First-principles data

Formula, Space group, System, Method, Remark, Result
Si, Pm3̄m, -, LDA, -, density of states within about 0.2 eV of the Fermi level 0.426 states/eV per atom; mean Fermi velocity 13.22 10⁵ m/s
ZrTaAu₈, P4/m, -, r²SCAN+SOC, -, density of states within about 0.2 eV of the Fermi level 0.530 states/eV per atom
Pb₅ZnSTe₅, P3m1, -, r2SCAN, -, calculated band gap 0.74 eV
NaAlGeSe₄, I4̄, -, HSE06, -, formation energy -0.82 eV per atom
CoAg, R3̄m, opposite spins on successive (112̄0) layers, PBEsol, -, density 10.17 g/cm³; mean distance to the nearest neighbour 2.616 Å
Ba₂Al₃GaO₈, P3, -, r2SCAN, -, calculated smallest direct gap 4.505 eV
LaLuP₂, R3̄m, "50% unlike-species pairs, P2/m ordering", PBEsol, -, volume 23.4 Å³ per atom
Y₂NiGe₆, Amm2, -, r²SCAN-L, "doubtful: the k-mesh, or the interpolation on it, may be too coarse", density of states within about 0.2 eV of the Fermi level 0.255 states/eV per atom